Simulation summary

- Ag2Cr3TaS8 (P2/m, #10): r2SCAN net magnetic moment μ 0.00 μ_B/atom
- MgSb4Se7 (C2/m, #12): r2SCAN+rVV10 energy above the ground-state hull 13 meV atom⁻¹, E_coh 3.13 eV/atom, D_calc 5.48 g/cm³, formation energy with SOC -0.466 eV/atom
- YNi2Zn4 (P42/mnm): r2SCAN modulus of elasticity in shear 38.5 GPa, Young's modulus 104 GPa, ν 0.35, D_calc 7.43 g/cm³, K 113 GPa, universal elastic anisotropy (A_U) 0.49
- Ag2TcCl4F2 (C2/m, #12): r2SCAN+rVV10 electron effective mass 8.30 mₑ
- Ni4In2N (I4/mmm, #139): r2SCAN average Bader volume per Ni atom 12.3 Å3, average Bader volume per In atom 18.6 Å3, average Bader volume per N atom 7.6 Å3
- Mg2CuZn2 (Cmc2_1, #36): r2SCAN (remark: metallic, and in good metals electrons carry most of the heat) bulk modulus divided by modulus of rigidity 1.56, v_l 5.05 km/s, transverse sound velocity 2.97 km/s, average sound speed v_avg 3.29 km/s, Debye temperature 387 K, minimum lattice thermal conductivity κ_min 0.95 W/(m·K)
- Bi4InTe7 (P-3m1, #164): r2SCAN+rVV10 V_zz at the In nucleus 0.28 ×10²¹ V/m², EFG asymmetry (In) 0.00, modulus of the indium nuclear quadrupole coupling e²Qq/h 5.21 MHz, highest nuclear quadrupole resonance frequency of indium 0.868 MHz
- BaCu3O4 (Cmmm, #65): r2SCAN modulus of elasticity in shear 40.5 GPa, Young's modulus 105 GPa, ν 0.30, D_calc 5.45 g/cm³, K 63.9 GPa, universal elastic anisotropy (A_U) 4.0
- Ce3Ru4Al12 (P63/mmc): r2SCAN average imaginary part of the interband relative permittivity (800–2500 nm) 33
- C16H28Cl6MnN4 (P-1, #2): r2SCAN+rVV10 mean local plus induced spin moment per Mn atom 5 Bohr magnetons
- cubic perovskite CsHgF3: r2SCAN electron effective mass 0.36 mₑ
- BaHf(BO3)2 (R-3, #148): r2SCAN stiffness matrix element C11 254 GPa, stiffness matrix element C12 74.7 GPa, stiffness matrix element C13 69.5 GPa, stiffness matrix element C33 88.8 GPa, stiffness matrix element C44 24.8 GPa, stiffness matrix element C14 11.9 GPa
- In2Sn3Br8 (C2/m, #12): r2SCAN+rVV10 shifted to the HSE06 gap theoretical onset energy in excess of the band gap E_g 0.12 eV, lowest photon energy with direct absorption coefficient α_dir ≥ 10 μm⁻¹ 3.01 eV, direct absorption coefficient at 589 nm 0.00 per μm, photovoltaic efficiency limit of a 0.5 μm film from direct optical transitions 15.8 %
- Cu3CrS4 (P-43m, #215): r2SCAN average Bader volume per Cu atom 13.4 Å3, average Bader volume per Cr atom 9.4 Å3, average Bader volume per S atom 26.6 Å3
- ZrGeAs (P4/nmm, #129): r2SCAN n(Zr 4d) per atom summed over filled states 3.1, n(Ge 4s) per atom summed over filled states 1.3, centre of gravity of the occupied Ge 4s states with respect to the Fermi energy -8.57 eV, n(Ge 4p) per atom summed over filled states 2.8, n(As 4s) per atom summed over filled states 1.6, centre of gravity of the occupied As 4s states with respect to the Fermi energy -10.53 eV
- Ba2Ag2Au (C2/m, #12): r2SCAN mean net atomic charge of Ba from Bader analysis 1.24 e, mean net atomic charge of Ag from Bader analysis -0.74 e, mean net atomic charge of Au from Bader analysis -1.00 e